clean (0001) surface of ruthenium, surface Ru atom (bonded to 9 Ru, and to C of the adsorbate; level with the adsorbate-free surface's top heavy atom; one of 3 alike) beside reacted AlMe2(OiPr) (split into C4H10AlO (on Ru) and CH3 (on Ru)), areal coverage of 0.99 per square nanometer | r2SCAN+rVV10 (remark: other products may be lower) | shortest Ru–Ru bond 2.59 Å | Ru-Ru bond length (max) 2.73 Å | r(Ru_surf–C_ads) 2.30 Å